Simulation summary

rhombohedral CoPt₂Ni₂ in No. 160 / PET-OMat-S (machine-learned potential) / volume per atom 13.0 Å³/atom
rhombohedral MnCoRu₂O₆ in No. 146, 1/1 superlattice / r2SCAN (remark: not the ground state; doubtful: it includes the strain energy of another functional's geometry) / E_form -1.29 eV per atom
monoclinic ordered CoCuAl₀.₅Ga₀.₅As in No. 4, 2/2 superlattice / PBE / density of states N(E) averaged over approximately EF ± 0.4 eV 0.446 states/eV per atom
C, 2D form, bilayer, 0° twist, C atop C / rSCAN (remark: doubtful) / vacuum work function 4.40 eV
orthorhombic SrPbBiTaO₆ in No. 38, 2/2 superlattice / MACE-MPA-0 (machine-learned potential) / volume per atom 17.7 Å³/atom
NbSe₂, 2D form, bilayer, one layer rotated by 180°, Se directly above Nb / LDA / vacuum work function 5.80 eV
Hf2C in P42/mnm / PBE / ρ 12.43 g/cm³ / mean NN distance 2.282 angstrom / lattice parameter a 5.422 angstrom / unit-cell parameter c 3.355 angstrom / mean bond length at the C site for 6-fold coordination 2.284 angstrom
trigonal ordered SnS₀.₅Se₀.₅ in No. 156 / vdW-DF-cx (remark: doubtful) / density of states N(E) averaged over approximately EF ± 0.4 eV 0.125 states/eV per atom
tetragonal PbTiO3 in P4mm / PBE / lattice parameter a 3.844 angstrom / unit-cell parameter c 4.757 angstrom / ρ 7.161 g/cm³ / mean NN distance 1.991 angstrom / mean nearest-neighbour (NN) separation for titanium 1.745 angstrom [experiment: a = 3.903, c = 4.154 Å (tetragonal perovskite, 293 K), density 7.82 g/cm³ (macedonite, tetragonal perovskite)]
orthorhombic ordered InP₀.₅As₀.₅ in No. 31 / PBE / lattice parameter a 4.293 angstrom / unit cell dimension b 8.606 angstrom / unit-cell parameter c 6.066 angstrom / ρ 4.973 g/cm³ / mean NN distance 2.605 angstrom / mean bond length at the In site for 4-fold coordination 2.631 angstrom
monoclinic FeRuSiP in No. 6, 2/2 superlattice / SevenNet-l3i5 (machine-learned potential) / E_form -0.60 eV per atom
monoclinic Zr₂NbNiSi₄ in No. 6 / PBE / mean bond length at the Zr site for 8-fold coordination 2.830 angstrom